First-principles data

r2SCAN run on tetragonal dimolybdenum nitride in I4_1/amd, no. 141, isolated [100] nanowire with a diameter of 0.93 nm, made, 24 atoms per repeat, as Mo16N8 finished: density of states at the Fermi level = 0.539 states/(eV atom)